First-principles data

With hybrid DFT (HSE06), we obtain for nitrogen at an interstitial site (N<sub>i</sub>) in monoclinic ZrO<sub>2</sub> (P2<sub>1</sub>/c, #14) (overall spin moment 1 μB when the defect charge is +4, 0 μB when it is +3, metastable arrangement when it is +3) (remark: one charge is never the lowest (negative U); such values missed their lab check) an effective phonon energy ħΩ in charge state +4, along the +4/+3 configuration coordinate of 48 meV, a ΔE<sub>rel</sub> at q = +3, initial geometry q = +4 of 1.86 eV, a Huang–Rhys factor on the q = +3 potential energy surface, starting from the q = +4 structure of 32, an effective phonon energy ħΩ in charge state +3, along the +4/+3 configuration coordinate of 55 meV and an emission FWHM at 0 K for electron capture in charge state +4 of 0.74 eV.